We ran PBE on rhombohedral SnPbC₂Si₁₂ (R3m, no. 160) and found that its energy relative to the composition-weighted average of SnCSi₆ and PbCSi₆ in their R3m forms is 0.282 meV atom⁻¹.